First-principles data

Formula & System & Theory & Remark & Result \\
\hline
defect complex of an oxygen vacancy and an added nitrogen atom near the a-HfO2/a-InGa3Zn2O8 heterointerface & 0.2 angstroms inside the HfO2 (amorphous) from interface 1 & HISS & one site in one model; a metastable level in HSE06; includes a wider rearrangement of the stack; the same calculation in HSE06 missed its lab check & Fermi level above the amorphous InGa3Zn2O8 VBM at which charge states 0 and -1 have equal formation energy 2.76 eV \\
oxygen vacancy (V_O) close to the interface between amorphous Al2O3 and amorphous InGa3Zn2O8 & 1.9 Å deep in the a-Al2O3 layer measured from interface 2, bonded to 2 Al & HSE06 hybrid DFT & one site in one model; one charge is only metastable; not converged with the cell's size; this method missed its lab check & Fermi level above the amorphous InGa3Zn2O8 VBM at which charge states +1 and 0 have equal formation energy 3.17 eV; separation between the amorphous InGa3Zn2O8 conduction-band edge and the +1/0 trap level, EC − Et -0.31 eV; Fermi level above the amorphous Al2O3 VBM at which charge states +1 and 0 have equal formation energy 2.83 eV; separation between the amorphous Al2O3 conduction-band edge and the +1/0 trap level, EC − Et 2.61 eV \\